First-principles data

Q: What does CCSD(T)//PBE0-D3(BJ) give for the gas-phase reaction SiMe2(NMe2)2 + H2O → SiMe(NMe2)2(OH) + CH4?
A: The reaction enthalpy at 298 K is -116.4 kJ/mol.

Task: estimate the PBE0-D3(BJ)//ωB97X-D3(BJ) result for the gas-phase reaction MoOF4 + cyclo[OSiH2OSiH2] → MoO(OSiH2OSiH2F)F3 (second reactant: a molecular model of a siloxane ring of two Si; surface modeled: silica) (remark: not checked against measurements; the new group bends back onto the metal, which a surface may not allow).
Answer: reaction enthalpy at 298 K -178.2 kJ/mol

Q: What does PBE0-D3(BJ) give for the gas-phase reaction AsH2(NiPr2) → AsH2(NHiPr) + propene (remark: not checked against measurements)?
A: The reaction enthalpy at 298 K is 70.0 kJ/mol and the reaction entropy at 298 K and 1 bar is 188 J/(mol K).

Task: estimate the ωB97M-V//PBE0-D3(BJ) result for the gas-phase reaction BH2(OH) → BH + H2O (remark: not checked against measurements).
Answer: reaction enthalpy at 298 K 487.9 kJ/mol, Gibbs energy of reaction at 298 K and 1 bar 449 kJ/mol, Gibbs energy of reaction at 500 K and 1 bar 422 kJ/mol and Gibbs energy of reaction at 700 K and 1 bar 395 kJ/mol

Q: What does PBE0-D3(BJ) give for the gas-phase reaction Nb(OEt)5 + H2O → Nb(OH)(OEt)4 + EtOH (remark: not checked against measurements)?
A: The reaction enthalpy at 298 K is 8.7 kJ/mol and the reaction entropy at 298 K and 1 bar is 28 J/(mol K).

Q: What does PW6B95-D3(BJ)//ωB97X-D3(BJ) give for the gas-phase oxygen transfer MoCl4 + N2O → MoOCl4 + N2 (remark: the same calculation in ωB97M-V missed its lab check on transition metals' reaction enthalpies)?
A: The reaction enthalpy at 298 K is -247.9 kJ/mol.

Task: estimate the r2SCAN-D4//ωB97X-D3(BJ) result for the vapor-phase conversion of PtCl₂(CO) into PtH(OH)Cl₂(CO) via H₂O oxidative addition (remark: the same calculation in ωB97M-V missed its lab check on transition metals' reaction enthalpies).
Answer: reaction enthalpy at 298 K 28.6 kJ/mol

Q: What does r2SCAN-D4//PBE0-D3(BJ) give for the gas-phase reaction CoF2 → CoF + F (remark: the program warned about an electronic state)?
A: The reaction enthalpy at 298 K is 528.8 kJ/mol.